First-principles data

## Co2FeNi2Pt3 in P4mm, No. 99
PBEsol results
computed band gap: 0.00 eV